Within DFT (PBEsol), CuAu-ordered copper gallium diselenide is found to have an elastic constant C44 of 41.40 GPa, a Poisson's ratio (Hill average) of 0.316, a longitudinal speed of sound in a polycrystal of 4.415 km/s, a transverse speed of sound in a polycrystal of 2.288 km/s and an elastic Debye temperature of 274.1 K. In experiments on CuGaSe2 (chalcopyrite, I-42d), the Debye temperature is 262 K (low-temperature limit, T to 0 K).
Hg7Se6Te (R3m) was studied in MACE-MPA-0 (machine-learned potential), where its elastic constant C44 equals 11.97 GPa, its Poisson's ratio (Hill average) equals 0.344, its longitudinal speed of sound in a polycrystal equals 2.783 km/s, its transverse speed of sound in a polycrystal equals 1.356 km/s and its elastic Debye temperature equals 142.9 K.
Within DFT (PBEsol), Y3NbRu4 (P4/mmm) is found to have an elastic constant C44 of 50.28 GPa, a Poisson's ratio (Hill average) of 0.317, a longitudinal speed of sound in a polycrystal of 5.141 km/s, a transverse speed of sound in a polycrystal of 2.661 km/s and an elastic Debye temperature of 338.4 K.
Within DFT (PBEsol), ordered Hg₀.₇₅Zn₀.₂₅S₀.₂₅Te₀.₇₅ (R3m, no. 160) is found to have an elastic constant C44 of 13.29 GPa, a Poisson's ratio (Hill average) of 0.352, a longitudinal speed of sound in a polycrystal of 3.007 km/s, a transverse speed of sound in a polycrystal of 1.438 km/s and an elastic Debye temperature of 154.2 K.